Calculated properties

Q: What does DFT (PBEsol) give for a two-dimensional crystal of W₂MoS₃Se₃ (+3.6% uniaxial strain in its plane, at right angles to a shortest lattice vector)?
A: The E_strain is 14.04 meV per atom and the σ_2D (uniaxial, tensile positive) is 4.200 N/m.

Q: What does GFN1-xTB (tight binding) give for ordered Al₀.₂₅Ga₀.₇₅N in No. 156 (-2.25% uniaxial strain along [11-20])?
A: The mean atomic volume is 12.7 Å^3/atom.

Q: What does r2SCAN meta-GGA give for PrLuAgZn in No. 99 (on the lattice of PrScAgZn) (remark: doubtful)?
A: The magnetic moment is 0.67 μB per atom.

Task: estimate the PET-OMat-S (machine-learned potential) result for a two-dimensional crystal of YLuCl₆ (+3% biaxial strain in its plane).
Answer: softest optical mode frequency at q = 0 (negative if unstable) 51.92 cm⁻¹